Computed values

1. monoclinic ZrO₂, La–Ta defect pair (La_Zr–Ta_Zr), charge +1, spin 1/2, about C1 symmetry, nucleus: Zr with 7 O at 2.03 to 2.27 Å, 2.27 Å from the atom with the most spin: r2SCAN on HSE06 geometries (remark: hardly checked against measurements for such a metal; a lower, rearranged state exists; the isotropic part lacks core polarization; in a test radical the isotropic part was over 25% off the all-electron value) ⁹¹Zr anisotropic hyperfine coupling constant b (A∥ = a + 2b) 0.34 MHz
2. α-cristobalite SiO₂(101) surface with 4.9 single silanol groups per nm², band of the bend of OH bonded to Ga and Si (one mode per cell) at the reacting site after the step O-SiMe3* + GaMe3 → O-GaMe2* + SiMe4 (earlier: SiMe3(NMe2) binds at O-H and loses NMe2 as HNMe2), A_cell = 1.6 nm²: PBEsol (remark: such values missed their lab check in r2SCAN+rVV10; the product may have lower forms) harmonic vibrational frequency 1072 cm^-1
3. interfacial N dangling bond backed by two Si and one Ga, with H added, in Si₃N₄ on the polar faces of Al₀.₂₅Ga₀.₇₅N, 1.3 Å into amorphous Si₃N₄ from interface 1 (metal-polar Al₀.₂₅Ga₀.₇₅N(0001)/Si₃N₄): HSE06 (remark: one site in one model; shallow levels aren't counted; a lower structure may be missing; a form with H as a separate proton is probably lower) charge state stable throughout the band gap of Al₀.₂₅Ga₀.₇₅N 0.00 e
4. o-HfO₂ [Pca2₁, no. 29], W incorporated on the Hf sublattice (W_Hf), M_tot = 2 μ_B at q = 0, M_tot = 3 μ_B at q = -1: r2SCAN mass-weighted structural difference ΔQ = (Σ m_i ΔR_i²)^½ between charge states 0 and -1 4.48 amu^½ Å, maximum displacement of any atom between the q = 0 and q = -1 geometries 0.31 Å